At the r2SCAN meta-GGA level, a pair made of vanadium on a lattice site and the vacancy in fcc elemental silver (minimum-energy geometry along the jump path) (remark: a rival form or path lies close; the same calculation in PBEsol missed its lab check) shows an isotropic principal value of the elastic dipole (positive if it expands the crystal) of -4.0 eV.
At the HSE06 hybrid DFT level, interstitial La in zinc-blende InP (F-43m) (in the lowest form on its migration path) (remark: a rival form or path lies close; the same calculation in r2SCAN missed its lab check) shows an isotropic principal value of the elastic dipole (positive if it expands the crystal) (charge +3, Fermi level at the valence band top) of 21.0 eV.
At the HSE06 hybrid DFT level, N substituting for Se in sphalerite zinc(II) selenide (charge-state-specific ground-state geometry) (remark: not checked against measurements) shows an isotropic principal value of the elastic dipole (positive if it expands the crystal) (charge -1, Fermi level at the valence band top) of -11.6 eV.